Q: What does LDA on r2SCAN+rVV10 geometries give for a free-standing (101) slab of polar orthorhombic (Pca21) ZrO2 with 8 cation layers (polar axis along c, uptake of 1 HCl per face per 37 Å² cell, face polarity as cut) (remark: not checked against measurements; the film left that phase as it relaxed, and what it became depends on the search; the bare film is only metastable)?
A: The adsorption energy per HCl relative to the bare film (negative if favorable) is -3.163 eV.